trigonal ordered In0.5Sc0.5N (P3m1, no. 156), +2% biaxial (0001) strain at constant perpendicular cell length | PET-MAD-S 1.6 (machine-learned potential) | E_strain 12.02 meV/atom | ⟨σ∥⟩ (tension positive) 6.170 GPa
B2 AlNi, ε_[001] = -2.4%, uniaxial | EAM (force field) | E_strain 1.793 meV/atom | applied uniaxial stress (σ > 0 for tension) -2.337 GPa
rhombohedral ZnGaInO4 (R3m, no. 160), biaxially strained by -1.6% in the (0001) plane | r2SCAN+rVV10 | E_strain 5.726 meV/atom | ⟨σ∥⟩ (tension positive) -5.129 GPa
bismite (Bi2O3), biaxially strained by +1.5% in the (010) plane | CHGNet 0.3.0+D3(BJ) (machine-learned potential) (remark: doubtful: it relaxed to a cell whose proportions differ from the given one's by over 8%) | E_strain 2.160 meV/atom | ⟨σ∥⟩ (tension positive) 1.442 GPa
trigonal ordered Ga0.75Al0.25As (P3m1, no. 156), ε_[0001] = -1.5%, uniaxial | MACE-MPA-0+D3(BJ) (machine-learned potential) | E_strain 2.333 meV/atom | applied uniaxial stress (σ > 0 for tension) -2.179 GPa
rhombohedral Rh2O3 (R-3c, no. 167), biaxially strained by +3% in the (0001) plane | GGA-PBEsol | E_strain 18.19 meV/atom | ⟨σ∥⟩ (tension positive) 9.290 GPa
NbSSe, 2D sheet, in-plane uniaxial ε = -1.5%, ⊥ shortest lattice translation | PET-MAD-S 1.6 (machine-learned potential) | E_strain 1.201 meV/atom | uniaxial stress (tension positive) -0.805 N/m
tetragonal IrRuO4 (P-42_1m, no. 113), biaxially strained by -1.5% in the (110) plane | MACE-MPA-0 (machine-learned potential) | E_strain 8.456 meV/atom | ⟨σ∥⟩ (tension positive) -8.319 GPa
orthorhombic Sc4YN5 (Immm, no. 71), +1.6% biaxial (001) strain at constant perpendicular cell length | GGA-PBEsol | E_strain 8.806 meV/atom | ⟨σ∥⟩ (tension positive) 7.474 GPa
monoclinic Bi4Te3SSe2 (Pm, no. 6), ε_[001] = -2%, uniaxial | PBE+D3(BJ) | E_strain 1.249 meV/atom | applied uniaxial stress (σ > 0 for tension) -0.652 GPa
trigonal ordered Mg0.5Zn0.5Te (P3m1, no. 156), biaxially strained by +1% in the (0001) plane | DFT-LDA | E_strain 1.502 meV/atom | ⟨σ∥⟩ (tension positive) 0.757 GPa
cuprite Cu2O, uniaxial strain ∥ [110]: +4.5%, transverse dimensions constant | MACE-MPA-0 (machine-learned potential) | E_strain 9.584 meV/atom | applied uniaxial stress (σ > 0 for tension) 4.886 GPa
CoNi3Si8 (Pm-3m), +1% biaxial strain in the (001) plane, other dimensions held | r²SCAN | E_strain 2.850 meV/atom | ⟨σ∥⟩ (tension positive) 3.719 GPa
rhombohedral ordered In0.5Al0.5N (R3m, no. 160), ε_[0001] = -1.6%, uniaxial | PET-OMAD-S (machine-learned potential) | E_strain 3.094 meV/atom | applied uniaxial stress (σ > 0 for tension) -4.737 GPa
Ta5NbC6 (Pmmm), +1.5% biaxial strain in the (001) plane, other dimensions held | PET-MAD-S 1.6 (machine-learned potential) | E_strain 8.888 meV/atom | ⟨σ∥⟩ (tension positive) 8.237 GPa
Fe3Co2Ni7 (Amm2), +2% uniaxial strain along [001], other dimensions held | GGA-PBEsol (remark: doubtful) | E_strain 4.718 meV/atom
hexagonal Zn3YPAs2 (P-6m2, no. 187), biaxially strained by +1.5% in the (11-20) plane | DFT-LDA | E_strain 3.517 meV/atom | ⟨σ∥⟩ (tension positive) 1.596 GPa
W4SeTe7 (P3m1), +2% biaxial strain in the (0001) plane | rev-vdW-DF2 (remark: doubtful) | E_strain 9.460 meV/atom
orthorhombic GaLaO3 (Imma, no. 74), ε_[001] = +0.75%, uniaxial | PBE+D3 | E_strain 0.530 meV/atom | applied uniaxial stress (σ > 0 for tension) 1.881 GPa
tetragonal TiZrBa2O6 (P4/mmm, no. 123), ε_[110] = +2.4%, uniaxial | MACE-MPA-0+D3(BJ) (machine-learned potential) | E_strain 5.879 meV/atom | applied uniaxial stress (σ > 0 for tension) 5.566 GPa
monoclinic ordered Sn0.75Si0.25O2 (C2/m, no. 12), biaxially strained by +1% in the (001) plane | rigid-ion Morse (force field) | E_strain 2.409 meV/atom | ⟨σ∥⟩ (tension positive) 3.475 GPa
perovskite ZrBaS3, +3% biaxial (100) strain at constant perpendicular cell length | PET-OMAD-S (machine-learned potential) | E_strain 15.79 meV/atom | ⟨σ∥⟩ (tension positive) 3.339 GPa
tetragonal Sr2H2ClBr (P4mm, no. 99), ε_[100] = +0.8%, uniaxial | PET-MAD-S 1.6+D3(BJ) (machine-learned potential) | E_strain 0.215 meV/atom | applied uniaxial stress (σ > 0 for tension) 0.437 GPa
tetragonal IrSrBaO4 (I4mm, no. 107), uniaxial strain ∥ [100]: -4.5%, transverse dimensions constant | MACE-MPA-0 (machine-learned potential) | E_strain 19.96 meV/atom | applied uniaxial stress (σ > 0 for tension) -10.51 GPa
L10 ZnPt, biaxially strained by +1% in the (001) plane | PET-OMat-S (machine-learned potential) | E_strain 1.534 meV/atom | ⟨σ∥⟩ (tension positive) 1.657 GPa
rhombohedral In2NAs (R3m, no. 160), ε_[0001] = +2%, uniaxial | MACE-MPA-0 (machine-learned potential) | E_strain 2.810 meV/atom | applied uniaxial stress (σ > 0 for tension) 2.035 GPa
monoclinic GeSi2O6 (C2, no. 5), ε_[001] = +1%, uniaxial | PET-OMAD-S (machine-learned potential) | E_strain 0.380 meV/atom | applied uniaxial stress (σ > 0 for tension) 0.899 GPa
YSc2In2N5 (R3m), +1% biaxial strain in the (0001) plane | GGA-PBEsol | E_strain 3.104 meV/atom | ⟨σ∥⟩ (tension positive) 4.066 GPa
ordered W0.5Mo0.5S2, 2D sheet, +3% in-plane uniaxial strain perpendicular to the shortest lattice vector, other dimensions fixed | Stillinger-Weber (force field) | E_strain 8.788 meV/atom | uniaxial stress (tension positive) 3.248 N/m
CeFeCoGe2 (I-4m2), +1% biaxial strain in the (001) plane | GGA-PBEsol | E_strain 2.319 meV/atom | ⟨σ∥⟩ (tension positive) 2.556 GPa
HfSTe, 2D sheet, biaxially strained in plane by +1.5% | r²SCAN | E_strain 5.621 meV/atom | mean normal membrane stress (tension positive) 1.598 N/m
tetragonal ZrHfGe2O8 (I-4, no. 82), biaxially strained by +1.6% in the (001) plane | GGA-PBE | E_strain 7.512 meV/atom | ⟨σ∥⟩ (tension positive) 6.964 GPa